Simulation summary

SnGeHf2O8 (space group Cmm2), neutral Hf vacancy (site 2 of 2), 24-atom cell, from the pure elements; r2SCAN+rVV10 (remark: doubtful: it includes the strain energy of another functional's geometry); E_f 17.9 eV
ordered Sn₀.₅Ge₁.₅SiN₄ (space group No. 5), neutral vacancy on the Ge sublattice (V(Ge)) (site 1 of 2), 28-atom supercell, elemental reference states; DFT (PBEsol); E_f 8.4 eV
NbW₃S₈ (space group No. 187), neutral vacancy on the S sublattice (V(S)) (site 2 of 4), 36-atom supercell, elemental reference states; PBE+D3(BJ); E_f 3.6 eV
Ga4Al4P5As3 (space group Cm), neutral As-on-P antisite (site 1 of 5), 32-atom cell, from the pure elements; TPSS (remark: doubtful: it includes the strain energy of another functional's geometry); E_f 0.2 eV